Simulation summary

Within TASK, copper on the gallium site near the interface of a-SiO2 on a-InGaZnO4 (2.8 Å into the a-InGaZnO4 from interface 1) (remark: one site in one model; the glass itself may hold the carrier; includes a wider rearrangement of the stack; involves a charge at which the stack's own anions bond to each other) is found to have a Fermi level above the amorphous InGaZnO4 VBM at which charge states +1 and -1 have equal formation energy of 0.18 eV.
nitrogen on the oxygen site near the interface of a-Al2O3 on a-InGaZnO4 (2.7 Å into the a-Al2O3 from interface 1) was studied in TASK (remark: one site in one model; includes a wider rearrangement of the stack; an unsure charge correction; its depth differs with its charge; the same calculation in HSE06 missed its lab check), where its Fermi level above the amorphous InGaZnO4 VBM at which charge states +5 and +4 have equal formation energy equals 0.70 eV and its Fermi level above the amorphous InGaZnO4 VBM at which charge states +4 and -1 have equal formation energy equals 0.86 eV.
Within HISS, carbon on the oxygen site near the interface of a-HfO2 on a-InGaZnO4 (6.7 Å into the a-InGaZnO4 from interface 1) (remark: one site in one model; one charge is only metastable; the glass itself may hold the carrier; a nearby site is lower; a lower state of another sort isn't counted; includes a wider rearrangement of the stack; the same calculation in HSE06 missed its lab check) is found to have a Fermi level above the amorphous InGaZnO4 VBM at which charge states +4 and +3 have equal formation energy of 4.39 eV.